{"formula": "GaHSiSr", "sg": "No. 156", "case": "biaxially strained by +2.4% in the (10-10) plane", "xc": "r2SCAN meta-GGA", "energy relative to the unstrained structure [meV atom⁻¹]": 7.638, "mean in-plane normal stress in the tension-positive convention [GPa]": 2.631}
{"formula": "O₅Ta₂", "sg": "No. 12", "case": "uniaxial ε_[100] = +2.4%, ε⊥ = 0", "xc": "DFT (PBEsol)", "energy relative to the unstrained structure [meV atom⁻¹]": 5.222, "σ_uniaxial (tensile > 0) [GPa]": 4.167}
{"formula": "Cu₅NiRh₄", "sg": "No. 156", "case": "biaxially strained by -0.5% in the (0001) plane", "xc": "PET-OMat-S (machine-learned potential)", "energy relative to the unstrained structure [meV atom⁻¹]": 0.774, "mean in-plane normal stress in the tension-positive convention [GPa]": -1.961}
{"formula": "Al₃Zr₂", "sg": "No. 43", "case": "biaxially strained by -3% in the (001) plane", "xc": "PET-MAD-S 1.6 (machine-learned potential)", "energy relative to the unstrained structure [meV atom⁻¹]": 24.68, "mean in-plane normal stress in the tension-positive convention [GPa]": -7.399}
{"formula": "Al₃PtTi₂", "sg": "No. 65", "case": "applied [100]–[010] shear of +4.5%", "xc": "EAM (force field)", "remark": "doubtful: it relaxed to a cell whose proportions differ from the given one's by over 8%", "energy relative to the unstrained structure [meV atom⁻¹]": 3.751, "shearing stress (τ) [GPa]": 1.618}
{"formula": "calcite-type BFeO₃", "case": "+1% axial strain in the [0001] direction", "xc": "SevenNet-0 (machine-learned potential)", "energy relative to the unstrained structure [meV atom⁻¹]": 0.427, "σ_uniaxial (tensile > 0) [GPa]": 1.478}
{"formula": "51R-CSi", "sg": "No. 160", "case": "+1.2% axial strain in the [0001] direction", "xc": "Tersoff (force field)", "energy relative to the unstrained structure [meV atom⁻¹]": 2.482, "σ_uniaxial (tensile > 0) [GPa]": 6.528}
{"formula": "BaCuSb", "sg": "No. 194", "case": "biaxially strained by +1.5% in the (10-10) plane", "xc": "DFT (PBEsol)", "energy relative to the unstrained structure [meV atom⁻¹]": 3.358, "mean in-plane normal stress in the tension-positive convention [GPa]": 1.341}
{"formula": "Hg₃Se₄Te₂Zn₃", "sg": "No. 156", "case": "-3% axial strain in the [0001] direction", "xc": "MACE-MPA-0+D3(BJ) (machine-learned potential)", "energy relative to the unstrained structure [meV atom⁻¹]": 4.926, "σ_uniaxial (tensile > 0) [GPa]": -1.835}
{"formula": "ordered Sn₀.₅Ge₀.₅Se₀.₂₅Te₀.₇₅", "sg": "No. 8", "case": "applied [010]–[001] shear of +4.5%", "xc": "PET-OMAD-S (machine-learned potential)", "energy relative to the unstrained structure [meV atom⁻¹]": 4.365, "shearing stress (τ) [GPa]": 1.050}
{"formula": "YPt2Sn", "sg": "P63/mmc", "case": "+3% uniaxial strain along [1-100], other dimensions held", "xc": "PET-OMAD-S (machine-learned potential)", "energy relative to the unstrained structure [meV atom⁻¹]": 11.35, "σ_uniaxial (tensile > 0) [GPa]": 5.857}
{"formula": "ordered In₀.₅Ga₀.₅P₀.₇₅Sb₀.₂₅", "sg": "No. 8", "case": "biaxially strained by +1.5% in the (010) plane", "xc": "MACE-MPA-0 (machine-learned potential)", "energy relative to the unstrained structure [meV atom⁻¹]": 3.739, "mean in-plane normal stress in the tension-positive convention [GPa]": 1.519}
{"formula": "famatinite-type In₀.₇₅Ga₀.₂₅As", "case": "-1.5% axial strain in the [001] direction", "xc": "r2SCAN meta-GGA", "energy relative to the unstrained structure [meV atom⁻¹]": 1.096, "σ_uniaxial (tensile > 0) [GPa]": -0.840}
{"formula": "HfN₈Si₅", "sg": "No. 82", "case": "under biaxial strain of +3% in the (001) plane, other dimensions fixed", "xc": "SCAN+rVV10", "energy relative to the unstrained structure [meV atom⁻¹]": 30.33, "mean in-plane normal stress in the tension-positive convention [GPa]": 15.49}
{"formula": "Ru₄Sc₃V", "sg": "No. 166", "case": "under biaxial strain of +1.5% in the (0001) plane, other dimensions fixed", "xc": "PET-OMat-S (machine-learned potential)", "energy relative to the unstrained structure [meV atom⁻¹]": 7.381, "mean in-plane normal stress in the tension-positive convention [GPa]": 4.849}
{"formula": "As₆Ga₇Sb", "sg": "No. 160", "case": "biaxially strained by +2% in the (0001) plane", "xc": "r2SCAN meta-GGA", "energy relative to the unstrained structure [meV atom⁻¹]": 8.658, "mean in-plane normal stress in the tension-positive convention [GPa]": 2.931}